With MACE-MPA-0 (machine-learned potential), we obtain for Sr2SnTe3Se in Ama2 a bulk modulus K of 23 GPa.